{"formula": "CsSrH3", "sg": "Pm-3m, no. 221", "xc": "DFT-r2SCAN", "average energy required to remove all H2 [eV per molecule]": 1.67, "total releasable H2 content by weight [%]": 1.35}
{"formula": "Li2MgH4", "sg": "Cmmm", "xc": "DFT-r2SCAN", "average energy required to remove all H2 [eV per molecule]": 1.28, "total releasable H2 content by weight [%]": 9.55}
{"formula": "orthorhombic CsMgH3", "xc": "DFT-r2SCAN", "average energy required to remove all H2 [eV per molecule]": 1.13, "total releasable H2 content by weight [%]": 1.89}
{"formula": "LiBeH3", "sg": "C2, no. 5", "xc": "DFT-r2SCAN", "average energy required to remove all H2 [eV per molecule]": 0.92, "total releasable H2 content by weight [%]": 15.94}